Calculated properties

formula	space group	case	method	remark	result
the aqueous equilibrium [Ge(OH)4] + C9H7NO ⇌ [Ge(C9H6NO)(OH)3] + H2O	-	ligand, in any protonation state: 8-hydroxyquinolinate	ωB97M-V/C-PCM//B3LYP-D4 with no outer waters	not checked against measurements, and ωB97M-V/SMD's mean absolute error on binding constants is 9.3 log units	log K at 25 °C 1.8
single-layer MoS2 with an amorphous SiO2 overlayer	-	added F atom (bonded to 2 Mo at 2.12 to 2.13 Å with an angle of 95°; 1.8 Å into the monolayer MoS2 from the interface) at an S vacancy with added 2 F (charge -1; spin moment 1 μB; 0.7 Å into the monolayer MoS2 from the interface) in a stack	r²SCAN ΔSCF on HSE06+D3(BJ) geometries	atoms' shifts narrowly missed their lab check; one small model of the interface; the mean of any spin-split line; includes a wider rearrangement of the stack; atoms move off their sites	F 1s BE with respect to the VBM of monolayer MoS2 (calibrated to one measured peak) 683.45 eV
reaction Rh(MeCp)(chd)(g) + 33/2 O3(g) → Rh(s) + C6H6(g) + 6 CO2(g) + 33/2 O2(g) + 9/2 H2O(g)	-	chd: 1,3-cyclohexadiene	rev-vdW-DF2	this method missed its lab check, putting depositions too far uphill	ΔE_el for the reaction -56.49 eV; Gibbs free energy change at 200 °C for gaseous reactants and products each at 1 bar -63.51 eV; Gibbs free energy change at 300 °C for gaseous reactants and products each at 1 bar -65.03 eV; Gibbs free energy change at 400 °C for gaseous reactants and products each at 1 bar -66.51 eV
hydroxylated monoclinic HfO2(-111), with 2.3 terminal OH and 2.3 bridging OH per nm²	-	reaction O-Ta(NtBu)(NEt2)2* + H2O → O-Ta(NtBu)(NEt2)(OH)* + HNEt2 (co-reactant's ligand exchange; following O-H* + Ta(NtBu)(NEt2)3 → O-Ta(NtBu)(NEt2)2* + HNEt2; the grafted Ta is bonded to two O of the surface), 1.31 nm² cell	transition-state theory on RPBE//r²SCAN+rVV10	r2SCAN+rVV10 missed its lab check on barriers; a higher saddle may lie on the way; the barrier may be largely the molecule's release from another site	log10 k_ads→TS (k in s⁻¹) at 400 °C 7.9
Zn2SnO4 (P4122) doped with 1.5×10^21 cm^-3 Mo on Zn sites (6.25% substitution)	-	neutral dopant in a periodic supercell, site coordinated by 6 O, undoped r2SCAN lattice parameters, without SOC	TASK on r²SCAN geometries	the same calculation in HSE06 missed its lab check	Burstein–Moss shift of the undoped host at the same electron concentration in the rigid-band approximation 1.284 eV; electron optical mass (pristine host, rigid-band model, same carrier concentration) 0.487 m0; unscreened plasmon energy of the undoped host at matched electron density in the rigid-band approximation (RBA) 2.09 eV
CdF2(111)	-	reaction Cd(OCH3)* + F* → Cd vacancy + CdF(OCH3)(g) at a top Cd atom (originally bonded to 7 F), in-plane supercell area: 1.50 nm2	HSE06-D3(BJ)//r²SCAN+rVV10	not checked against measurements; a state may be metastable	E_des of the etch product 4.36 eV
Ni2Al3 thermal ALD with alternating Ni(CO)4 and Al(C2H5)3 pulses, Ni(CO)4 first, on Al-terminated Ni2Al3(10-11)	-	doses: 10 Pa for 2 s then 100 Pa for 10 s, with 5 s purges	a mean-field microkinetic model on r²SCAN+rVV10//rev-vdW-DF2 (worse than guessing on published processes)	this model missed its lab check; growth from the precursor alone may be false; the model has no sink for the precursor's carbon, so any that stays limits growth; no growth of Ni2Al3, with solid C favoured; that may be false, as this functional puts deposition too far uphill	net Al atom uptake per ALD cycle at 100 °C 0.012 atoms/nm²; net Ni atom uptake per ALD cycle at 100 °C 0.091 atoms/nm²
α-cristobalite SiO2(101) surface with 4.9 F atoms per nm²	-	N atom (bonded to 2 C and Sn; one of 3 alike) of intact adsorbed Sn(NMe2)4, adsorbed at an areal density of 0.61/nm²	r²SCAN ΔSCF on r²SCAN+rVV10 geometries	its lab check passed, but had no case like this	N 1s binding energy (referenced to the vacuum level of the adsorbate-free surface, calibrated to one measured line) 404.19 eV
Sb monomer on bare TaC(100)	-	-	r²SCAN+rVV10	this method missed its lab check on barriers	minimum activation energy for surface diffusion by hopping 0.974 eV
B substituting for Si at the Σ9 (221)[1-10] symmetric tilt grain boundary in diamond-cubic Si	-	substituting for Si 0.3 Å from the boundary plane, charge state -1, 1 solute per 1.33 nm²	r²SCAN	not checked against measurements; no finite-size charge correction	energy change on moving the solute from a substitutional site in bulk Si to the segregation site 0.04 eV
Co substituting for Si at the (112)[1-10] symmetric tilt grain boundary in C11b WSi2	-	one solute atom per 0.82 nm²	r²SCAN	not checked against measurements	free-surface minus interface segregation energy per solute atom (Rice-Wang, negative = embrittling), with the most stable site on either fracture surface 0.63 eV; segregation-induced change in ideal work of fracture per unit area, solute at its most stable site on either fracture surface 0.12 J/m²; segregation energy at the free surface for the solute in its preferred site on either fracture surface, zero at a substitutional site in bulk WSi2 (negative = segregates) -0.40 eV
gaseous SiMe2(OSiMe3)2	-	name: octamethyltrisiloxane	binary-encounter-Bethe (BEB) theory on G0W0 levels//ωB97X-D3(BJ)	not checked against measurements	peak position of the electron-impact ionization cross section 72 eV
the aqueous cleavage of the Si-Si bond of Si(SiH3)2(OH)-SiH3 (a cluster model of silicon) by HF	-	1 further explicit water, etchant at 1 mol/L, associative path	ωB97M-V/SMD//B3LYP-D4	this method missed its lab check; a lower path may exist	thermal enthalpy contribution to ΔG‡ at 25 °C 0.0 kJ/mol
amorphous Si3N4 with 4.3 NH2 and 4.3 NH per nm²	-	etch step (*N)2(*NH)SiF + HF(g) → (*N)(*NH)SiF2 + *NH (HF breaking the Si-N back bond (to *N)), at the Si that starts bonded to F at 1.61, N at 1.70, N at 1.78 and N at 1.82 Å, whose 1.78 Å bond breaks, 1.16 nm² cell	r²SCAN+rVV10	its edge-sharing tetrahedra may be unusually reactive; one patch of a glass that a learned potential made; one site of one small amorphous model; the surface is metastable, as it has a lower form	interatomic distance between the newly bonded Si and F atoms in the product 1.66 Å; interatomic distance between the newly bonded N and H atoms in the product 1.02 Å
MgO	Fm-3m	C on Mg's site, charge -2, 2 unpaired electrons, C relaxed off the site, like an interstitial beside a vacancy	HSE06 (partly with r²SCAN force constants) + T-matrix	not checked against measurements; the defect's scattering is probably a little low; a charged defect's resonance can depend on the cell's size; leaves out scattering by the defect's spin or reorientation	frequency of the lowest phonon-scattering resonance, sharp or broad, determined from scattering phase shifts 3.4 THz
amorphous indium gallium zinc oxide with an atomic ratio of In:Ga:Zn = 5:1:6	-	In atom (bonded to 5 O at 2.08 to 2.34 Å), quenched, defect-free, sample ID 7	r²SCAN	such values missed their lab check, which had only other elements; a learned potential made the glass	C_Q (e²qQ/h) of ¹¹⁵In 246 MHz; asymmetry parameter η of the electric field gradient tensor 0.58